DFT results

gaseous SnHEt2⁺, singlet, cation of: diethylhydridotin; ωB97X-D3(BJ); zero-point energy 3.731 eV